Simulation summary

## Co solute at the fcc Cu Σ7 (321)[-111] STGB, substituting for Cu, 1.05 solute atoms per nm²
PBEsol results
remark: the solute's site lies off the boundary plane
cobalt solute magnetic moment: 1.29 μ_B